Crystal & Case & Functional & Remark & Result \\
\hline
hydroxyl-covered monoclinic HfO2(-111) with OH densities of 2.3 nm⁻² (terminal) and 2.3 nm⁻² (bridging) & surface Hf atom (bonded to 6 O, and to N of the adsorbate; 1.5 Å below the adsorbate-free surface's top heavy atom; one of 2 alike) beside intact adsorbed SiH2(NEt2)2, coverage = 0.57/nm2 & HSE06 ΔSCF on r2SCAN+rVV10 geometries & its lab check passed, but had no case like this; its calibration, in a metal, may not carry over; less sure for a transition metal in a compound & Hf 4f7/2 binding energy (referenced to the vacuum level of the adsorbate-free surface, calibrated to one measured line) 21.34 eV \\
the reaction CH3F* → CH3* + F* on Si-terminated HfSi(210) (axes b < c < a) & - & harmonic transition-state theory on rev-vdW-DF2 & this method missed its lab check on barriers; a structure isn't fully relaxed & log10 of the forward rate constant in s⁻¹ at 200 °C 8.5; log10 of the forward rate constant in s⁻¹ at 300 °C 9.5; log10 of the forward rate constant in s⁻¹ at 400 °C 10.1; log10 k_b (s⁻¹ per site, unit coverages) at 300 °C -5.8; log10 of the reactive sticking coefficient at 300 °C -0.7 \\
sapphire (Al2O3) & Ag_Al, charge 0, spin 1, about C3 symmetry, nucleus: Ag with 6 O at 2.04 to 2.13 Å, part of the defect and with the most spin & DD-PBE0 on HSE06 geometries & transition-metal guests' couplings missed their lab check; the orbital term is left out, and may be large & ¹⁰⁷Ag dipolar hyperfine coupling T (A_∥ = a_iso + 2T) 1.67 MHz \\
O interstitial near the GeO2–Ge(001) interface & position 0.6 Å into a-GeO2 from interface 1, 2 Ge nearest neighbours at charge 0, 2 Ge nearest neighbours at charge -2, E_F at the top of the Ge valence band, chemical potential set by O2 molecules & DFT (r2SCAN) & one site in one model; not checked against measurements & E_f (q = -2) -0.88 eV \\